Relaxed structures from a DFT study of Hf on Al's site next to interstitial H in AlN (P63mc)

They can include metastable forms and reference structures, such as a clean host or a free molecule. Learned potentials proposed many of the starting structures, and made any amorphous part.

A periodic cell (Al149HHfN150, charge +2), relaxed in r2SCAN:
301
Lattice="15.5355 0 0 -7.7677 13.4541 0 0 0 14.9367" pbc="T T T"
H 4.216 13.199 1.495
N 3.365 12.707 1.791
N 0.005 1.798 1.898
N 3.102 1.797 1.896
N 6.192 1.813 1.894
N 9.304 1.798 1.899
N 12.443 1.809 1.893
N -1.548 4.487 1.895
N 1.553 4.481 1.896
N 4.655 4.482 1.896
N 7.759 4.488 1.897
N 10.873 4.482 1.9
N 3.111 7.149 1.894
N -3.108 7.174 1.898
N -0.006 7.157 1.895
N 6.212 7.168 1.897
N 9.319 7.175 1.898
N 1.554 9.764 1.864
N -4.663 9.868 1.898
N -1.552 9.868 1.898
N 4.655 9.851 1.899
N 7.764 9.868 1.9
N -6.211 12.562 1.895
N -3.127 12.562 1.896
N -0.089 12.61 1.864
N 6.234 12.564 1.893
Hf 1.625 11.703 2.368
Al 1.558 0.901 2.49
Al 4.645 0.903 2.49
Al 14.012 0.915 2.506
Al 7.722 0.958 2.503
Al 0.004 3.591 2.49
Al 3.104 3.587 2.489
Al 6.202 3.602 2.491
Al 9.307 3.619 2.492
Al 12.442 3.617 2.49
Al -1.561 6.272 2.491
Al 1.55 6.263 2.489
Al 4.666 6.262 2.491
Al 7.768 6.28 2.489
Al 10.872 6.283 2.489
Al -0.041 8.92 2.498
Al 3.136 8.9 2.503
Al 6.233 8.943 2.492
Al -3.118 8.964 2.489
Al 9.323 8.966 2.489
Al -4.671 11.659 2.491
Al -1.617 11.651 2.498
Al 7.799 11.659 2.49
Al 10.871 1.083 2.562
Al 4.819 11.566 2.562
N 1.552 0.896 4.388
N 4.66 0.897 4.388
N 7.766 0.899 4.391
N 10.87 0.902 4.41
N 13.979 0.896 4.397
N -0.002 3.588 4.388
N 3.106 3.588 4.388
N 6.213 3.589 4.39
N 9.319 3.585 4.389
N 12.427 3.586 4.388
N -1.555 6.279 4.389
N 1.552 6.279 4.388
N 4.66 6.278 4.39
N 7.767 6.279 4.387
N 10.874 6.278 4.387
N -3.106 8.971 4.387
N 0.002 8.972 4.388
N 3.107 8.968 4.391
N 6.21 8.97 4.389
N 9.32 8.97 4.387
N -4.662 11.66 4.389
N -1.551 11.662 4.388
N 1.569 11.67 4.405
N 4.662 11.655 4.41
N 7.765 11.661 4.388
Al 0.007 1.799 4.986
Al 3.104 1.796 4.981
Al 6.2 1.802 4.99
Al 9.305 1.809 5.011
Al 12.444 1.809 5.007
Al -1.551 4.487 4.984
Al 1.553 4.482 4.981
Al 4.657 4.484 4.983
Al 7.763 4.49 4.984
Al 10.874 4.49 4.983
Al -3.11 7.176 4.981
Al -0.002 7.167 4.986
Al 3.107 7.161 4.99
Al 6.215 7.17 4.984
Al 9.321 7.176 4.98
Al 1.553 9.834 5.01
Al 4.665 9.846 5.011
Al -4.663 9.866 4.981
Al -1.56 9.864 4.988
Al 7.771 9.864 4.983
Al -6.211 12.559 4.984
Al -3.116 12.561 4.986
Al -0.029 12.575 5.01
Al 3.139 12.577 5.038
Al 6.234 12.564 5.007
N -0.001 1.794 6.881
N 3.106 1.794 6.878
N 6.215 1.793 6.883
N 9.32 1.792 6.897
N 12.426 1.793 6.894
N -1.555 4.485 6.879
N 1.552 4.485 6.878
N 4.659 4.485 6.88
N 7.767 4.485 6.879
N 10.874 4.484 6.879
N -3.108 7.177 6.877
N 0 7.179 6.881
N 3.106 7.178 6.883
N 6.213 7.176 6.879
N 9.32 7.176 6.877
N -4.661 9.867 6.877
N -1.552 9.868 6.883
N 1.554 9.87 6.891
N 4.658 9.867 6.897
N 7.766 9.867 6.879
N -6.215 12.557 6.879
N -3.105 12.557 6.881
N 0.003 12.557 6.891
N 3.109 12.559 6.906
N 6.212 12.557 6.893
Al 1.554 0.898 7.471
Al 4.656 0.898 7.473
Al 7.761 0.901 7.488
Al 10.875 0.905 7.498
Al 13.987 0.901 7.481
Al 0 3.589 7.471
Al 3.105 3.588 7.47
Al 6.212 3.591 7.472
Al 9.319 3.597 7.477
Al 12.428 3.596 7.476
Al -1.556 6.28 7.47
Al 1.552 6.276 7.473
Al 4.661 6.277 7.472
Al 7.768 6.28 7.47
Al 10.873 6.281 7.469
Al -3.111 8.968 7.47
Al -0.005 8.967 7.481
Al 3.107 8.963 7.488
Al 6.22 8.965 7.477
Al 9.322 8.968 7.469
Al -4.662 11.659 7.47
Al -1.559 11.659 7.481
Al 1.551 11.66 7.496
Al 4.667 11.658 7.498
Al 7.773 11.657 7.476
N 1.553 0.897 9.369
N 4.659 0.898 9.369
N 7.765 0.895 9.382
N 10.874 0.895 9.395
N 13.983 0.899 9.375
N -0.001 3.588 9.369
N 3.106 3.588 9.368
N 6.214 3.589 9.369
N 9.32 3.591 9.371
N 12.427 3.591 9.371
N -1.555 6.28 9.367
N 1.552 6.278 9.369
N 4.66 6.279 9.369
N 7.767 6.279 9.368
N 10.874 6.28 9.367
N -3.108 8.97 9.367
N 0 8.971 9.378
N 3.103 8.969 9.382
N 6.215 8.968 9.371
N 9.321 8.969 9.367
N -4.661 11.66 9.367
N -1.553 11.661 9.378
N 1.554 11.661 9.395
N 4.658 11.662 9.395
N 7.769 11.659 9.371
Al 0.004 1.797 9.959
Al 3.105 1.796 9.957
Al 6.206 1.798 9.959
Al 9.315 1.803 9.96
Al 12.436 1.802 9.959
Al -1.552 4.488 9.956
Al 1.553 4.483 9.957
Al 4.658 4.484 9.956
Al 7.765 4.488 9.958
Al 10.873 4.49 9.958
Al -3.109 7.176 9.956
Al -0.002 7.17 9.957
Al 3.106 7.168 9.959
Al 6.215 7.173 9.958
Al 9.321 7.176 9.957
Al -4.663 9.866 9.956
Al -1.56 9.864 9.958
Al 1.551 9.861 9.971
Al 4.665 9.857 9.96
Al 7.771 9.864 9.958
Al -6.212 12.559 9.956
Al -3.113 12.56 9.957
Al -0.007 12.559 9.971
Al 3.106 12.557 9.982
Al 6.224 12.561 9.959
N 0.001 1.796 11.859
N 3.105 1.795 11.857
N 6.208 1.797 11.858
N 9.314 1.803 11.857
N 12.436 1.802 11.858
N -1.552 4.487 11.856
N 1.553 4.484 11.857
N 4.658 4.484 11.855
N 7.765 4.487 11.858
N 10.873 4.487 11.858
N -3.109 7.175 11.856
N -0.001 7.171 11.856
N 3.106 7.17 11.858
N 6.214 7.173 11.858
N 9.32 7.176 11.857
N -4.663 9.866 11.856
N -1.559 9.864 11.858
N 1.551 9.864 11.884
N 4.665 9.857 11.857
N 7.768 9.865 11.858
N -6.212 12.559 11.856
N -3.112 12.56 11.856
N -0.004 12.557 11.884
N 3.103 12.556 11.911
N 6.224 12.561 11.858
Al 1.555 0.898 12.443
Al 4.654 0.899 12.443
Al 7.759 0.913 12.435
Al 10.875 0.932 12.416
Al 13.989 0.902 12.44
Al 0.001 3.59 12.443
Al 3.105 3.588 12.443
Al 6.21 3.593 12.442
Al 9.318 3.601 12.444
Al 12.431 3.601 12.439
Al -1.557 6.278 12.442
Al 1.551 6.273 12.443
Al 4.662 6.274 12.442
Al 7.768 6.28 12.444
Al 10.873 6.282 12.444
Al -3.115 8.966 12.444
Al -0.016 8.956 12.436
Al 3.116 8.955 12.435
Al 6.223 8.961 12.444
Al 9.322 8.967 12.444
Al 4.69 11.645 12.416
Al -4.664 11.659 12.442
Al -1.574 11.654 12.436
Al 1.535 11.65 12.442
Al 7.78 11.657 12.439
N 1.552 0.897 14.345
N 4.658 0.897 14.346
N 7.763 0.913 14.34
N 10.877 0.926 14.324
N 13.98 0.897 14.349
N -0.002 3.588 14.345
N 3.106 3.588 14.344
N 6.212 3.593 14.343
N 9.319 3.594 14.348
N 12.428 3.602 14.342
N -1.559 6.278 14.342
N 1.551 6.278 14.346
N 4.663 6.276 14.343
N 7.768 6.28 14.345
N 10.872 6.281 14.346
N -3.112 8.967 14.346
N -0.016 8.958 14.338
N 3.118 8.959 14.34
N 6.217 8.966 14.348
N 9.321 8.968 14.346
N 4.687 11.649 14.323
N -4.664 11.657 14.343
N -1.573 11.653 14.338
N 7.779 11.655 14.342
N 1.542 11.655 14.426
Al 3.135 12.574 14.7
Al 0.006 1.798 14.932
Al 3.103 1.797 14.932
Al 6.198 1.809 14.928
Al 9.314 1.81 14.919
Al 12.442 1.825 14.91
Al -1.549 4.491 14.93
Al 1.553 4.481 14.932
Al 4.657 4.483 14.931
Al 7.762 4.491 14.93
Al 10.873 4.494 14.931
Al -3.111 7.174 14.932
Al -0.008 7.159 14.93
Al 3.111 7.155 14.928
Al 6.216 7.169 14.93
Al 9.32 7.176 14.933
Al 1.547 9.801 14.876
Al -4.665 9.865 14.932
Al -1.567 9.86 14.928
Al 4.67 9.854 14.919
Al 7.774 9.861 14.931
Al -6.208 12.559 14.93
Al -3.126 12.56 14.93
Al -0.061 12.586 14.876
Al 6.247 12.555 14.91

A periodic cell (Al149HHfN150), relaxed in r2SCAN:
301
Lattice="15.5355 0 0 -7.7677 13.4541 0 0 0 14.9367" pbc="T T T"
Al 9.358 1.727 0.034
Al 0.006 1.798 0.002
Al 3.098 1.797 0.001
Al -1.548 4.489 0.002
Al 1.552 4.485 0.001
Al 4.651 4.499 0.004
Al 7.778 4.475 0.001
Al 10.874 4.473 0.004
Al -3.119 7.156 0.003
Al -0.003 7.167 0.001
Al 3.114 7.161 0.004
Al 6.214 7.176 0
Al 9.317 7.17 0.002
Al -1.589 9.822 0.002
Al -4.675 9.859 0
Al 4.656 9.882 0.001
Al 7.76 9.867 0.002
Al -6.237 12.558 0.003
Al -3.165 12.55 0.002
Al 3.066 12.624 0.034
Al 6.203 12.563 0.004
H 9.338 0.011 0.598
N 0.004 1.797 1.903
N 3.109 1.794 1.902
N 6.218 1.793 1.896
N 12.433 1.797 1.9
N -1.55 4.488 1.903
N 1.554 4.486 1.901
N 4.658 4.486 1.904
N 7.765 4.49 1.905
N 10.881 4.492 1.907
N -3.108 7.173 1.903
N 0 7.178 1.902
N 3.106 7.174 1.904
N 6.212 7.175 1.901
N 9.32 7.176 1.903
N -4.664 9.865 1.903
N -1.563 9.859 1.903
N 1.554 9.871 1.896
N 4.663 9.863 1.905
N 7.767 9.867 1.903
N -6.218 12.559 1.903
N -3.119 12.554 1.903
N 6.223 12.56 1.907
N 9.329 1.831 1.957
N -0.032 12.54 2.013
N 3.142 12.546 1.957
Al 1.553 0.898 2.492
Al 4.661 0.896 2.493
Al 7.778 0.925 2.534
Al 10.882 0.902 2.514
Al 13.984 0.899 2.491
Al 0.001 3.589 2.491
Al 3.106 3.589 2.491
Al 6.215 3.593 2.493
Al 9.325 3.611 2.506
Al 12.43 3.59 2.491
Al -1.554 6.279 2.492
Al 1.553 6.279 2.491
Al 4.661 6.28 2.493
Al 7.765 6.281 2.49
Al 10.874 6.28 2.493
Al -3.116 8.961 2.495
Al -0.001 8.971 2.493
Al 3.112 8.969 2.493
Al 6.214 8.967 2.49
Al 9.317 8.968 2.492
Al -1.594 11.638 2.531
Al -4.673 11.658 2.495
Al 1.582 11.657 2.534
Al 4.682 11.654 2.506
Al 7.768 11.66 2.493
N 1.554 0.897 4.391
N 4.662 0.896 4.395
N 7.765 0.904 4.42
N 10.879 0.9 4.413
N 13.984 0.898 4.392
N 0.001 3.589 4.39
N 3.106 3.588 4.39
N 6.213 3.588 4.393
N 9.321 3.601 4.408
N 12.43 3.591 4.392
N -1.554 6.281 4.391
N 1.553 6.279 4.39
N 4.661 6.28 4.392
N 7.766 6.282 4.391
N 10.874 6.282 4.393
N -3.11 8.968 4.394
N -0.002 8.972 4.395
N 3.106 8.97 4.393
N 6.215 8.968 4.391
N 9.32 8.969 4.392
N -4.664 11.66 4.394
N -1.569 11.652 4.419
N 1.557 11.656 4.42
N 4.671 11.655 4.408
N 7.77 11.659 4.393
Al 0.001 1.796 4.979
Al 3.105 1.795 4.979
Al 6.209 1.798 4.994
Al 9.325 1.804 4.989
Al 12.435 1.798 4.984
Al -1.552 4.486 4.979
Al 1.553 4.485 4.98
Al 4.659 4.486 4.979
Al 7.766 4.491 4.984
Al 10.878 4.49 4.983
Al -3.109 7.174 4.982
Al -0.001 7.175 4.979
Al 3.107 7.174 4.979
Al 6.214 7.177 4.981
Al 9.319 7.176 4.981
Al -4.665 9.865 4.983
Al -1.559 9.859 4.994
Al 1.554 9.861 4.994
Al 4.664 9.863 4.984
Al 7.766 9.866 4.981
Al -6.217 12.558 4.982
Al -3.117 12.557 4.994
Al -0.005 12.555 4.986
Al 3.117 12.557 4.989
Al 6.22 12.558 4.983
N 0.002 1.796 6.877
N 3.104 1.795 6.877
N 6.21 1.796 6.891
N 9.319 1.797 6.889
N 12.434 1.798 6.881
N -1.552 4.487 6.877
N 1.553 4.485 6.878
N 4.658 4.486 6.878
N 7.764 4.489 6.88
N 10.877 4.488 6.88
N -3.108 7.175 6.881
N -0.001 7.174 6.877
N 3.106 7.174 6.878
N 6.214 7.176 6.881
N 9.32 7.176 6.882
N -4.664 9.866 6.882
N -1.557 9.864 6.891
N 1.553 9.863 6.891
N 4.662 9.863 6.88
N 7.766 9.866 6.882
N -6.216 12.558 6.881
N -3.112 12.557 6.891
N -0.004 12.556 6.889
N 3.108 12.556 6.889
N 6.218 12.559 6.88
Al 1.552 0.898 7.468
Al 4.653 0.899 7.469
Al 7.767 0.896 7.473
Al 10.88 0.901 7.461
Al 13.986 0.897 7.467
Al 0 3.589 7.468
Al 3.105 3.589 7.467
Al 6.212 3.595 7.468
Al 9.321 3.595 7.465
Al 12.43 3.592 7.467
Al -1.555 6.278 7.468
Al 1.553 6.278 7.467
Al 4.66 6.279 7.468
Al 7.766 6.28 7.473
Al 10.873 6.279 7.471
Al -3.113 8.966 7.472
Al -0.003 8.964 7.469
Al 3.112 8.966 7.468
Al 6.214 8.969 7.473
Al 9.318 8.968 7.472
Al -4.667 11.658 7.472
Al -1.556 11.66 7.476
Al 1.552 11.661 7.473
Al 4.666 11.658 7.465
Al 7.767 11.66 7.471
N 1.552 0.897 9.367
N 4.65 0.897 9.362
N 7.764 0.894 9.381
N 10.882 0.902 9.355
N 13.987 0.895 9.363
N 0 3.589 9.367
N 3.105 3.589 9.367
N 6.213 3.597 9.363
N 9.32 3.595 9.36
N 12.429 3.595 9.363
N -1.555 6.279 9.367
N 1.553 6.278 9.367
N 4.661 6.28 9.366
N 7.766 6.279 9.372
N 10.872 6.279 9.37
N -3.114 8.966 9.37
N -0.006 8.962 9.362
N 3.113 8.965 9.363
N 6.213 8.969 9.372
N 9.318 8.968 9.371
N -4.668 11.657 9.37
N -1.556 11.66 9.384
N 1.549 11.66 9.381
N 4.666 11.657 9.36
N 7.766 11.659 9.37
Al 6.198 1.804 9.936
Al 9.331 1.803 9.936
Al 12.438 1.8 9.943
Al 1.554 9.849 9.936
Al 3.119 12.563 9.936
Al 0 1.795 9.957
Al 3.101 1.796 9.958
Al -1.554 4.485 9.957
Al 1.552 4.485 9.957
Al 4.658 4.488 9.955
Al 7.769 4.485 9.961
Al 10.874 4.485 9.959
Al -3.111 7.171 9.959
Al -0.002 7.17 9.958
Al 3.108 7.173 9.955
Al 6.213 7.176 9.961
Al 9.319 7.175 9.962
Al -4.666 9.864 9.96
Al -1.558 9.855 9.951
Al 4.661 9.869 9.961
Al 7.765 9.866 9.961
Al -6.22 12.558 9.959
Al -3.12 12.56 9.951
Al -0.004 12.556 9.971
Al 6.213 12.558 9.959
N 6.184 1.813 11.823
N 9.336 1.803 11.824
N 12.449 1.807 11.831
N -1.561 9.849 11.848
N 1.554 9.832 11.823
N -3.127 12.561 11.848
N 3.121 12.567 11.824
N 0.003 1.797 11.855
N 3.1 1.797 11.857
N -1.55 4.487 11.855
N 1.552 4.485 11.857
N 4.654 4.49 11.853
N 7.77 4.48 11.862
N 10.875 4.482 11.859
N -3.111 7.168 11.857
N -0.002 7.169 11.857
N 3.107 7.169 11.853
N 6.213 7.176 11.861
N 9.319 7.174 11.861
N -4.666 9.864 11.861
N 4.657 9.872 11.862
N 7.764 9.867 11.861
N -6.224 12.559 11.857
N -0.004 12.556 11.912
N 6.211 12.56 11.859
Al 1.549 0.898 12.448
Al 4.652 0.901 12.439
Al 10.899 0.912 12.416
Al 13.985 0.901 12.445
Al 7.757 0.957 12.366
Al 0 3.589 12.446
Al 3.104 3.59 12.446
Al 6.206 3.599 12.442
Al 12.433 3.59 12.445
Al -1.556 6.276 12.448
Al 1.553 6.277 12.446
Al 4.66 6.279 12.447
Al -3.118 8.957 12.447
Al -0.002 8.961 12.439
Al 3.112 8.958 12.442
Al -1.598 11.635 12.418
Al 1.6 11.622 12.366
Al -4.678 11.658 12.447
Al 9.327 3.58 12.466
Al 7.767 6.276 12.452
Al 10.87 6.272 12.451
Al 6.21 8.972 12.452
Al 9.314 8.966 12.451
Al 4.656 11.671 12.466
Al 7.759 11.661 12.451
N 7.71 1.076 14.234
N 1.679 11.522 14.234
N 1.553 0.897 14.349
N 4.65 0.895 14.346
N 10.957 0.945 14.281
N 14.002 0.903 14.346
N 0.003 3.591 14.347
N 3.105 3.59 14.348
N 6.194 3.624 14.343
N 12.442 3.604 14.346
N -1.555 6.279 14.348
N 1.553 6.277 14.348
N 4.661 6.28 14.347
N 10.867 6.269 14.35
N -3.133 8.94 14.347
N 3.128 8.935 14.343
N -0.008 8.963 14.346
N 9.311 8.964 14.35
N -1.684 11.586 14.312
N -4.7 11.654 14.347
N 7.754 11.66 14.35
N 9.331 3.568 14.364
N 7.767 6.275 14.351
N 6.209 8.972 14.35
N 4.647 11.68 14.364
Al 12.457 1.812 14.927
Al 6.17 1.853 14.929
Al 1.582 9.8 14.929
Hf 0.073 12.6 14.871

A periodic cell (Al149HHfN150, charge -1, net moment 1 μB), relaxed in r2SCAN:
301
Lattice="15.5355 0 0 -7.7677 13.4541 0 0 0 14.9367" pbc="T T T"
Al 0.001 1.796 0.003
Al 3.105 1.793 0.002
Al 6.202 1.81 0.004
Al 9.329 1.778 0
Al 12.425 1.783 0.003
Al -1.55 4.489 0.002
Al 4.656 4.484 0.006
Al 7.765 4.487 0.001
Al 10.876 4.482 0.002
Al -3.094 7.175 -0.001
Al 0.07 7.218 0.025
Al 3.052 7.155 0.019
Al 6.19 7.192 0.003
Al 9.317 7.177 0.001
Al -4.683 9.868 0.003
Al 4.628 9.938 0.027
Al 7.76 9.872 0.006
Al 3.115 12.46 0.026
Al -6.212 12.562 0.002
Al -3.119 12.564 0.001
H 3.126 10.749 0.589
N 0.003 1.794 1.905
N 3.107 1.793 1.904
N 6.211 1.795 1.906
N 9.319 1.799 1.906
N 12.434 1.801 1.907
N -1.555 4.478 1.906
N 1.554 4.485 1.901
N 4.663 4.476 1.909
N 7.768 4.483 1.903
N 10.875 4.485 1.905
N -3.111 7.175 1.905
N -0.018 7.157 1.942
N 3.126 7.163 1.941
N 6.223 7.17 1.91
N 9.323 7.176 1.903
N -4.661 9.869 1.905
N -1.556 9.863 1.897
N 7.781 9.869 1.91
N -6.212 12.56 1.904
N -3.107 12.558 1.904
N 0.001 12.561 1.901
N 6.218 12.559 1.902
N 4.701 9.849 1.961
N 3.115 12.593 1.954
N 1.542 9.867 2.079
Al 1.554 0.898 2.491
Al 4.66 0.897 2.491
Al 7.768 0.9 2.49
Al 10.879 0.915 2.499
Al 13.982 0.897 2.489
Al 0 3.59 2.489
Al 3.106 3.589 2.49
Al 6.216 3.587 2.493
Al 9.321 3.589 2.489
Al 12.429 3.588 2.49
Al -1.564 6.268 2.496
Al 1.554 6.283 2.501
Al 4.674 6.27 2.5
Al 7.771 6.276 2.489
Al 10.874 6.278 2.489
Al -0.019 8.944 2.53
Al -3.109 8.968 2.489
Al 3.137 8.956 2.55
Al 6.238 8.959 2.506
Al 9.326 8.969 2.492
Al -4.66 11.661 2.491
Al -1.549 11.657 2.488
Al 1.565 11.691 2.535
Al 4.662 11.659 2.509
Al 7.769 11.661 2.49
N 1.555 0.897 4.391
N 4.661 0.898 4.391
N 7.767 0.9 4.393
N 10.876 0.911 4.404
N 13.983 0.899 4.392
N -0.001 3.587 4.391
N 3.108 3.586 4.392
N 6.218 3.587 4.393
N 9.321 3.59 4.392
N 12.427 3.589 4.392
N -1.563 6.272 4.401
N 1.554 6.275 4.405
N 4.671 6.271 4.405
N 7.774 6.275 4.392
N 10.873 6.277 4.391
N -3.11 8.969 4.392
N -0.018 8.961 4.426
N 3.122 8.961 4.438
N 6.231 8.962 4.41
N 9.326 8.967 4.393
N -4.661 11.66 4.39
N -1.553 11.66 4.393
N 1.552 11.679 4.429
N 4.666 11.663 4.412
N 7.771 11.661 4.392
Al 0.001 1.794 4.977
Al 3.107 1.793 4.978
Al 6.214 1.795 4.979
Al 9.321 1.799 4.982
Al 12.431 1.799 4.982
Al -1.556 4.482 4.981
Al 1.553 4.481 4.979
Al 4.664 4.48 4.981
Al 7.77 4.485 4.982
Al 10.875 4.485 4.981
Al -3.111 7.174 4.98
Al -0.007 7.166 4.986
Al 3.114 7.165 4.991
Al 6.223 7.17 4.985
Al 9.323 7.174 4.982
Al -4.661 9.866 4.979
Al -1.561 9.866 4.99
Al 1.551 9.867 4.971
Al 4.676 9.865 4.99
Al 7.776 9.867 4.983
Al -6.213 12.558 4.978
Al -3.108 12.558 4.976
Al -0.004 12.564 4.991
Al 3.112 12.569 4.987
Al 6.22 12.561 4.981
N 0.002 1.794 6.876
N 3.107 1.793 6.877
N 6.212 1.795 6.878
N 9.319 1.799 6.881
N 12.43 1.798 6.88
N -1.556 4.481 6.88
N 1.553 4.477 6.877
N 4.662 4.479 6.878
N 7.769 4.485 6.883
N 10.874 4.485 6.883
N -3.112 7.175 6.879
N -0.005 7.171 6.885
N 3.11 7.169 6.889
N 6.221 7.171 6.881
N 9.321 7.175 6.883
N -4.663 9.867 6.878
N -1.561 9.868 6.887
N 1.552 9.867 6.879
N 4.668 9.867 6.889
N 7.774 9.868 6.879
N -6.212 12.559 6.877
N -3.112 12.56 6.873
N -0.005 12.563 6.887
N 3.108 12.563 6.886
N 6.222 12.562 6.879
Al 1.553 0.898 7.467
Al 4.66 0.898 7.467
Al 7.767 0.904 7.469
Al 10.875 0.903 7.467
Al 13.983 0.901 7.467
Al -0.002 3.586 7.467
Al 3.108 3.586 7.466
Al 6.215 3.588 7.472
Al 9.321 3.589 7.475
Al 12.428 3.588 7.474
Al -1.56 6.275 7.467
Al 1.551 6.272 7.46
Al 4.668 6.273 7.465
Al 7.769 6.277 7.477
Al 10.873 6.278 7.474
Al -3.114 8.966 7.468
Al -0.001 8.969 7.463
Al 3.106 8.97 7.461
Al 6.223 8.966 7.464
Al 9.322 8.969 7.472
Al -4.662 11.661 7.467
Al -1.561 11.664 7.462
Al 1.553 11.66 7.463
Al 4.665 11.666 7.459
Al 7.772 11.66 7.466
N 1.548 6.268 9.35
N 4.667 11.67 9.35
N 1.553 0.898 9.365
N 4.659 0.899 9.365
N 7.767 0.907 9.363
N 10.873 0.905 9.362
N 13.981 0.904 9.362
N -0.006 3.586 9.363
N 3.11 3.586 9.363
N 6.215 3.589 9.37
N 9.32 3.589 9.374
N 12.426 3.588 9.373
N -1.562 6.275 9.362
N 4.67 6.272 9.357
N 7.768 6.278 9.376
N 10.873 6.278 9.374
N -3.118 8.964 9.362
N -0.004 8.971 9.367
N 3.106 8.969 9.366
N 6.224 8.964 9.356
N 9.32 8.968 9.37
N -4.663 11.66 9.365
N -1.565 11.667 9.351
N 1.549 11.661 9.366
N 7.772 11.659 9.362
Al 1.551 4.477 9.948
Al -0.004 7.167 9.94
Al 3.107 7.158 9.924
Al -1.569 9.874 9.934
Al 4.676 9.874 9.924
Al -0.013 12.565 9.936
Al 3.111 12.563 9.941
Al 6.221 12.564 9.944
Al -0.001 1.795 9.958
Al 3.106 1.795 9.958
Al 6.212 1.797 9.959
Al 9.322 1.794 9.965
Al 12.426 1.794 9.964
Al -1.556 4.485 9.963
Al 4.661 4.485 9.961
Al 7.767 4.485 9.966
Al 10.874 4.485 9.966
Al -3.108 7.174 9.964
Al 6.212 7.177 9.966
Al 9.32 7.176 9.966
Al -4.665 9.867 9.959
Al 1.551 9.867 9.958
Al 7.766 9.866 9.961
Al -6.215 12.558 9.958
Al -3.113 12.56 9.956
N 1.551 4.466 11.837
N 3.105 7.141 11.802
N -0.003 7.163 11.826
N -1.587 9.884 11.817
N 4.687 9.882 11.802
N -0.03 12.573 11.819
N 3.114 12.561 11.827
N 6.234 12.571 11.83
N 0.001 1.795 11.854
N 3.105 1.794 11.855
N 6.208 1.8 11.856
N 9.322 1.79 11.865
N 12.426 1.792 11.862
N -1.555 4.485 11.862
N 4.659 4.483 11.858
N 7.767 4.486 11.865
N 10.874 4.484 11.864
N -3.105 7.175 11.864
N 6.206 7.181 11.868
N 9.319 7.176 11.865
N -4.672 9.869 11.856
N 1.553 9.862 11.879
N 7.766 9.869 11.858
N -6.214 12.561 11.855
N -3.119 12.564 11.853
Al 3.16 8.937 12.341
Al 1.552 0.899 12.447
Al 4.657 0.9 12.448
Al 7.76 0.901 12.449
Al 13.984 0.899 12.448
Al -0.001 3.586 12.448
Al 3.104 3.587 12.447
Al 1.551 6.262 12.421
Al -3.119 8.973 12.448
Al -0.051 8.96 12.391
Al -4.666 11.662 12.448
Al -1.564 11.665 12.436
Al 1.535 11.702 12.4
Al 4.679 11.672 12.415
Al 7.768 11.664 12.447
Al 10.877 0.883 12.471
Al 6.21 3.591 12.453
Al 9.321 3.585 12.457
Al 12.428 3.586 12.456
Al -1.544 6.281 12.469
Al 4.649 6.277 12.464
Al 7.76 6.283 12.458
Al 10.875 6.279 12.456
Al 6.207 8.982 12.468
Al 9.314 8.972 12.453
N 3.307 8.838 14.181
N -0.186 8.94 14.238
N 1.476 11.814 14.249
N 1.554 0.898 14.348
N 4.655 0.902 14.349
N 7.743 0.934 14.348
N 13.994 0.912 14.347
N -0.005 3.577 14.348
N 3.109 3.575 14.348
N 1.547 6.211 14.3
N -3.155 8.97 14.346
N -4.666 11.663 14.349
N -1.581 11.674 14.34
N 4.742 11.714 14.279
N 7.786 11.667 14.348
N 10.883 0.873 14.367
N 6.209 3.595 14.351
N 9.322 3.585 14.354
N 12.428 3.585 14.354
N -1.535 6.278 14.366
N 4.649 6.26 14.363
N 7.759 6.283 14.355
N 10.875 6.277 14.354
N 6.215 8.992 14.366
N 9.31 8.97 14.351
Al 1.549 4.465 14.93
Hf 1.661 9.773 14.915
Al -1.611 9.874 14.922
Al -0.036 12.598 14.926
Al 6.237 12.575 14.928
